Ti₅C₃P₂ [R-3m], neutral V_{Ti} defect (site 1 of 3), vs. pure elements, 40 atoms/cell / PET-OMat-S (machine-learned potential) / formation energy: 7.0 eV
Ba₃HfTi₂O₉ [P-3m1], neutral V_{Ba} defect (site 2 of 2), vs. pure elements, 30 atoms/cell / MACE-MPA-0 (machine-learned potential) / formation energy: 7.9 eV
La₃ZrSb₅ [P6₃/mcm], neutral V_{La} defect, vs. pure elements, 36 atoms/cell / r2SCAN meta-GGA / formation energy: 4.5 eV
SrRh₄P₃ [P4/mmm], neutral V_{Rh} defect, vs. pure elements, 32 atoms/cell / rVV10 (remark: doubtful: it includes the strain energy of another functional's geometry) / formation energy: 1.5 eV